| crystal | space group | case | functional | remark | ΔE_f [eV] |
|---|---|---|---|---|---|
| Hf3Zr3Al2N2 | Amm2 | neutral Al-on-Hf antisite (14-fold site), 30-atom cell, from the pure elements | MACE-MPA-0 (machine-learned potential) | - | 1.7 |
| Ge7Si | #35 | neutral vacant germanium site (site 4 of 5), 32-atom cell, Ge-rich | SevenNet-l3i5 (machine-learned potential) | - | 1.6 |
| TiCoNiSi6 | #156 | neutral cobalt antisite on the silicon site (next to 3 Co, 6 Si and 1 Ti), 36-atom cell, from the pure elements | DFT-LDA | doubtful: it includes the strain energy of another functional's geometry | 1.0 |
| Ge3Si | R-3m | neutral Ge-on-Si antisite, under +1% of biaxial strain in the (0001) plane ({111} on the underlying cubic axes), 32-atom cell, Ge-rich | DFT-LDA | - | 0.1 |
| HfSnO4 | Cm | neutral Sn vacancy (site 2 of 2), 36-atom cell, from the pure elements | DFT (PBEsol) | doubtful | 12.2 |
| ZrTiN2 | #166 | neutral nitrogen interstitial, 28-atom cell, from the pure elements | optB88-vdW | doubtful: it includes the strain energy of another functional's geometry | 4.2 |
| Al4Zr2C5 | #166 | neutral vacant carbon site (next to 3 Al and 3 Zr), 33-atom cell, from the pure elements | BLYP | doubtful: it includes the strain energy of another functional's geometry | 1.1 |
| iron hemiboride | #140 | neutral vacant iron site, 24-atom cell, B-rich | MACE-MPA-0 (machine-learned potential) | - | 1.5 |
| TaW3S7Se | #156 | neutral vacant sulfur site (site 2 of 7), 36-atom cell, from the pure elements | PBE+D3(BJ) | - | 3.7 |
| AgTa2Sb3 | #115 | neutral vacant silver site, 24-atom cell, from the pure elements | PET-OMat-S (machine-learned potential) | - | 0.1 |
| TiNbGe4 | #38 | neutral carbon in an interstitial position, 30-atom cell, from the pure elements | DFT (PBE) | - | 2.6 |
| LiYGa4 | #187 | neutral vacant yttrium site, 36-atom cell, from the pure elements | SCAN | doubtful: it includes the strain energy of another functional's geometry | 3.1 |